When C substituting for N (site 5 of 8) in W2Mo5CrN8 (space group P3m1) (4.17% C) is calculated with r²SCAN+rVV10, the DOS within ~0.4 eV of E_F is 0.442 states/eV per atom. We ran SevenNet-l3i5 (machine-learned potential) on a neutral oxygen vacancy (site 2 of 8) in Zn3CdMg4O8 (space group P3m1) (48-atom cell, from the pure elements) and found that its E_f is 5.06 eV.